Within r2SCAN, CaO (space group P6_3/mmc, no. 194) is found to have a reciprocal of the direction-averaged inverse hole effective mass of 0.858 m₀ and a median of the optical transition energies of 9.111 eV.